Calculated properties

Crystal; Theory; Remark; Energy of the substitutional Pt above the most stable state of Pt there [eV]; Energy of the pair of substitutional Pt and a vacancy on Rh sites above the most stable state of Pt there [eV]
lattice diffusion of Pt in fcc Rh; RPBE; the same calculation in r2SCAN missed its lab check; 0.00; 1.59